Simulation summary

* Hg₃Zn₄Te₇ (space group R3m, No. 160), -4.5% biaxial strain in the (0001) plane, other dimensions held: BEEF-vdW calculated band gap E_g 0.00 eV
* Ti₂TaMoRh₂ (space group P4mm, No. 99), on the lattice of Ti2TaMoCu2: r²SCAN calculated band gap E_g 0.00 eV
* Cs₂WO₃ (space group P6̄2c, No. 190): HSE06 calculated band gap E_g 3.47 eV
* Cs3RbK2P2 (space group P3m1): HSEsol calculated band gap E_g 0.62 eV